According to r2SCAN, CoRh2Te4 [C2/m] has an atomic volume of 22.0 Å³/atom.
According to HSE06, CrF$_5$ (chromium pentafluoride) [P2$_1$] has a largest magnitude of the magnetisation integrated over one Cr-centred atomic sphere of 0.83 μB.
At the r2SCAN level, Ti$_2$GeC [R-3m] shows a shortest Ti–C bond length of 2.12 Å and a shortest Ti–Ge bond length of 2.76 Å.
At the r2SCAN level, Y$_3$Au$_4$Al$_2$ intermetallic [C2/m] shows a width of the hyperbolic frequency range of 0.00 eV and an avg. Im ε$_{inter}$ for λ from 800 to 2500 nm of 37.
According to r²SCAN+U, triplite (manganese(II) phosphate fluoride) has a mean Bader effective charge Q$_B$ of Mn of 1.62 e, a mean Bader effective charge Q$_B$ of P of 3.88 e, a mean Bader effective charge Q$_B$ of O of -1.57 e and a mean Bader effective charge Q$_B$ of F of -0.85 e.
At the r2SCAN level, LaMgCu$_2$ intermetallic [Pmmn] shows a mean La Bader volume of 24.2 Å^3, a mean Mg Bader volume of 9.1 Å^3 and a mean Cu Bader volume of 25.0 Å^3.
At the r²SCAN+U level, Li$_4$CaCu$_3$F$_{12}$ (lithium calcium copper fluoride) [Im-3] shows a shortest Cu–F bond length of 1.90 Å, a shortest Li–F bond length of 1.96 Å and a shortest Ca–F bond length of 2.58 Å.
At the r²SCAN+U level, Tl$_2$NpO$_2$Cl$_4$ [C2/m] shows a depth of the opposite-spin VBM below the overall VBM of 0.07 eV and an energy separation between the spin-up and spin-down conduction band minima of 0.57 eV.
At the r2SCAN level, YAu2Al3 [P6/mmm] shows an electronic DOS at the Fermi energy of 0.25 per eV per atom.
At the r2SCAN level, Cs$_2$PdIrO$_6$ (cesium palladium iridium oxide) [P-3m1] shows a mean Cs Bader volume of 35.2 Å^3, a mean Pd Bader volume of 11.7 Å^3, a mean Ir Bader volume of 11.0 Å^3 and a mean O Bader volume of 15.4 Å^3.
According to r²SCAN+U, Mn9TiO20 [C2/m] has a Mn 3d orbital occupancy per atom of 4.8, an occupied Mn 3d band centre relative to the VBM of -3.71 eV, a Ti 3d orbital occupancy per atom of 1.8, an occupied Ti 3d band centre relative to the VBM of -3.30 eV, an O 2p orbital occupancy per atom of 4.8 and an occupied O 2p band centre relative to the VBM of -2.65 eV.
According to r2SCAN, Ti$_2$Ni$_2$Sb (titanium nickel antimonide) [P4/mbm] has a mean Ti Bader volume of 10.4 Å^3, a mean Ni Bader volume of 15.5 Å^3 and a mean Sb Bader volume of 22.7 Å^3.
According to r²SCAN+U+rVV10, Tl$_2$NiCl$_2$F$_2$ [C2/m] has a principal EFG component V$_{zz}$ at the Cl site of -5.38 ×10²¹ V/m², a η$_Q$(Cl) of 0.54, a size of the Cl NMR quadrupolar coupling C$_Q$ of 10.6 MHz, a highest nuclear quadrupole resonance frequency of chlorine of 5.57 MHz, a principal EFG component V$_{zz}$ at the F site of 5.79 ×10²¹ V/m² and a η$_Q$(F) of 0.21.
At the r2SCAN level, RhPt [P4/mmm] shows a small-sphere absorption in water over the 400–700 nm range of 7.7 μm²/μm³ and a small-sphere absorption in water over the 700–1350 nm range of 1.5 μm²/μm³.
At the HSE06 level, FrZnH$_3$ (francium zinc hydride) [P2$_1$/c] shows a theoretical E$_g$ (direct) of 4.72 eV, a theoretical E$_g$ (with SOC) of 4.72 eV and a theoretical min. direct gap (incl. SOC) of 4.72 eV.
At the r²SCAN+rVV10 level, C$_{32}$H$_{30}$Si$_2$ [P-1] shows an energy separation ΔE to the next valence band of 0.86 eV.
At the r2SCAN level, NiCu$_3$Al$_6$ intermetallic [P3m1] shows an avg. Im ε$_{inter}$ for λ from 800 to 2500 nm of 15.
According to HSE06, Sr$_2$MgPuO$_6$ (strontium magnesium plutonium oxide) [P2$_1$/c] has a theoretical energy gap of 3.84 eV.
According to r2SCAN, LaCu$_4$Zn intermetallic [F-43m] has a Fermi-level DOS projected onto La 5d orbitals (per eV per La atom) of 0.73, a Fermi-level DOS projected onto La 4f orbitals (per eV per La atom) of 0.17, a Fermi-level DOS projected onto Cu 3d orbitals (per eV per Cu atom) of 0.14 and a Fermi-level DOS projected onto Zn 3d orbitals (per eV per Zn atom) of 0.004.
At the r2SCAN level, ScMg$_2$Rh intermetallic [Cmcm] shows an E$_f$ of -0.44 eV/atom.
At the r2SCAN level, Hf3ZrV8 [P3m1] (remark: elastically unstable) shows a crystallographic density D$_x$ of 8.56 g/cm³.
According to r2SCAN, La$_5$YSn$_3$ intermetallic [P6$_3$/mcm] has an Y-projected spin moment magnitude from a calculation with spin-orbit coupling of 0.63 μB and a total m$_s$ (with SOC) of 5.18 μB per formula unit.
At the r²SCAN+U level, NaCoHP$_2$O$_7$ [P1] shows an antiferromagnetic ordering temperature of 9.4 K, a magnetic ordering temperature in the mean-field approximation of 13 K, a Curie–Weiss θ of -6.9 K, a magnon bandwidth of 2.8 meV, a fastest spin-wave speed of 1.1 km/s and a lowest spin-wave speed c$_{min}$ of 0.52 km/s.
At the r2SCAN level, BaPtP$_2$O$_7$ [Pnma] shows an atomic volume of 14.8 Å³/atom.
According to r2SCAN, Ca$_2$AuSn intermetallic [P4/mmm] has a principal EFG component V$_{zz}$ at the Ca site of -0.66 ×10²¹ V/m², a η$_Q$(Ca) of 0.00, a size of the Ca NMR quadrupolar coupling C$_Q$ of 0.653 MHz, a highest nuclear quadrupole resonance frequency of calcium of 0.140 MHz, a principal EFG component V$_{zz}$ at the Sn site of -22.4 ×10²¹ V/m² and a η$_Q$(Sn) of 0.00.
According to r²SCAN+U, SrFeSbO$_5$ [C2/c] has a ΔE$_{hull}$ of 18 meV atom⁻¹, a crystallographic density D$_x$ of 5.22 g/cm³ and a heat of formation with spin-orbit effects included of -2.178 eV/atom.
At the r2SCAN level, KCdB$_3$O$_6$ [C2/c] shows a principal EFG component V$_{zz}$ at the K site of 2.18 ×10²¹ V/m², a η$_Q$(K) of 0.32, a size of the K NMR quadrupolar coupling C$_Q$ of 3.18 MHz, a highest nuclear quadrupole resonance frequency of potassium of 1.62 MHz, a principal EFG component V$_{zz}$ at the Cd site of 6.07 ×10²¹ V/m² and a η$_Q$(Cd) of 0.97.
According to r2SCAN, AgTiO(PO$_4$) (silver titanyl phosphate) [C2/c] has a principal EFG component V$_{zz}$ at the P site of 0.58 ×10²¹ V/m² and a η$_Q$(P) of 0.99.
At the r2SCAN level, La$_5$Ge$_4$ (lanthanum germanide) [Pnma] shows an elastic stiffness C44 of 33.1 GPa, an elastic stiffness C55 of 25.5 GPa and an elastic stiffness C66 of 12.1 GPa.
At the HSE06 level, (H3O)Al(H5O2)F5·2H2O [Pc] shows a theoretical energy gap of 8.48 eV.
According to r²SCAN+rVV10, SbXeF$_7$ [P2$_1$/c] has a principal EFG component V$_{zz}$ at the Sb site of 9.16 ×10²¹ V/m², a η$_Q$(Sb) of 0.14, a size of the Sb NMR quadrupolar coupling C$_Q$ of 120 MHz, a highest nuclear quadrupole resonance frequency of antimony of 35.9 MHz, a principal EFG component V$_{zz}$ at the Xe site of 257 ×10²¹ V/m² and a η$_Q$(Xe) of 0.02.
According to r2SCAN, CeAuZn intermetallic [Pnma] has a mean Ce Bader volume of 21.2 Å^3, a mean Au Bader volume of 27.5 Å^3 and a mean Zn Bader volume of 17.1 Å^3.